Calculations on amorphous titanium barium oxide (Ba/(Ti+Ba) = 0.49) with r2SCAN with HSE06's shift (remark: a learned potential made the glass) yield a calculated Tauc gap energy ET of 4.74 eV and an optical constant n at 633 nm of 1.972.
With r2SCAN with HSE06's shift, we obtain for a-Ge-Te-S-Sb (25 at.% Te, 21 at.% S and 13 at.% Sb, balance Ge) (remark: a learned potential made the glass) an optical constant n at 1550 nm of 4.205.
Calculations on a-Te-Ga-Si (15 at.% Ga and 13 at.% Si, balance Te) with r2SCAN with HSE06's shift (remark: a learned potential made the glass) yield an optical constant n at 1550 nm of 3.646.
Calculations on a-Si0.57C0.291N0.139:H (21 at.% H, density 2.408 g/cm³) with r2SCAN+rVV10 (remark: a learned potential made the glass) yield an elastic modulus of 164 GPa, an average nearest-neighbor bond length of 1.932 Å, a formation energy relative to the pure elements of -0.106 eV per atom and a hydrostatic stress (compression positive) of -2.6 GPa.
Calculations on Fe-Co-Hf amorphous alloy (25 at.% Co and 10 at.% Hf, balance Fe) with DFT-r2SCAN (remark: a learned potential made the glass) yield a mass per unit volume of 9.034 g cm⁻³, a mean coordination number of 12.6, an average nearest-neighbor bond length of 2.623 Å and a formation energy relative to the pure elements of 0.0292 eV per atom.
Calculations on amorphous hafnium aluminum tantalum oxide (Al/(Hf+Al+Ta) = 0.21, Ta/(Hf+Al+Ta) = 0.12) with DFT-r2SCAN (remark: a learned potential made the glass) yield an ε(0) of 18.2.
With DFT-r2SCAN, we obtain for a-HfSiON (22 at.% Hf, 13.5 at.% Si, 51.6 at.% O and 12.9 at.% N) (remark: a learned potential made the glass) an ε(0) of 14.5.
Calculations on amorphous zinc gallium oxide (Ga/(Zn+Ga) = 0.46) with r2SCAN+rVV10 (remark: a learned potential made the glass) yield a mass per unit volume of 5.300 g cm⁻³, an elastic modulus of 97.6 GPa, a mean coordination of the cations of 4.25, an average nearest-neighbor bond length of 1.928 Å and a formation energy relative to the pure elements of -1.78 eV per atom.
With r2SCAN with HSE06's shift, we obtain for a-SiBAlON (29.9 at.% Si, 4.4 at.% B, 2.6 at.% Al, 48.6 at.% O and 14.5 at.% N) (remark: a learned potential made the glass) a calculated Tauc gap energy ET of 5.88 eV and an optical constant n at 633 nm of 1.586.
Calculations on amorphous Ge16As9Si9Te66 with DFT-r2SCAN (remark: a learned potential made the glass) yield an ε(0) of 21.7.
With r2SCAN with HSE06's shift, we obtain for a-SiC1.081N0.622 (density 2.770 g/cm³) (remark: a learned potential made the glass; this method failed a lab check: refractive index) an optical constant n at 633 nm of 2.604.
With DFT-r2SCAN, we obtain for amorphous zinc indium silicon oxide (In/(Zn+In+Si) = 0.35, Si/(Zn+In+Si) = 0.29) (remark: a learned potential made the glass) an ε(0) of 11.4.
Calculations on amorphous aluminum boron silicon oxide (B/(Al+B+Si) = 0.34, Si/(Al+B+Si) = 0.12) with r2SCAN+rVV10 (remark: a learned potential made the glass) yield a mass per unit volume of 2.641 g cm⁻³, an elastic modulus of 95.0 GPa, a mean coordination of the cations of 3.97, an average nearest-neighbor bond length of 1.675 Å and a formation energy relative to the pure elements of -2.93 eV per atom.
Calculations on a-Te-Ge-In (18 at.% Ge and 16 at.% In, balance Te) with r2SCAN+rVV10 (remark: a learned potential made the glass) yield a mass per unit volume of 5.639 g cm⁻³, an elastic modulus of 24.9 GPa, a mean coordination number of 3.00, an average nearest-neighbor bond length of 2.792 Å and a formation energy relative to the pure elements of -0.0900 eV per atom.
Calculations on amorphous boron aluminum silicon oxide (Al/(B+Al+Si) = 0.31, Si/(B+Al+Si) = 0.16) with DFT-r2SCAN (remark: a learned potential made the glass) yield an ε(0) of 4.75.
With DFT-r2SCAN, we obtain for a-HfSiAlON (14.9 at.% Hf, 11.6 at.% Si, 10.8 at.% Al, 49.5 at.% O and 13.2 at.% N) (remark: a learned potential made the glass) an ε(0) of 11.5.